Q: What does HSE06 (partly with r2SCAN force constants) + T-matrix and Boltzmann transport give for Rh_C in 4H-carborundum (4H polytype, quasicubic carbon site, +1 charge state, defect density 1 × 10²⁰ cm⁻³, without phonon-electron scattering, orientational average) (remark: the same calculation in r2SCAN missed its lab check on dopants that give free carriers; the defect's scattering is probably a little low; from a small supercell, whose images affect the defect strongly)?
A: The reduction of the lattice thermal conductivity at 300 K is 69 % and the added thermal resistivity at 300 K is 4.8 m K/kW.

Task: estimate the PBEsol (partly with r2SCAN force constants) + T-matrix and Boltzmann transport result for Mg_Al in corundum (aluminium oxide) (q = -1, defect density 1×10²⁰ cm⁻³, without phonon-carrier scattering, orientational average) (remark: the same calculation in r2SCAN missed its lab check on dopants that give free carriers; the defect's scattering is probably a little low).
Answer: reduction of the lattice thermal conductivity at 300 K 3.7 % and added thermal resistivity at 300 K 1.1 m K/kW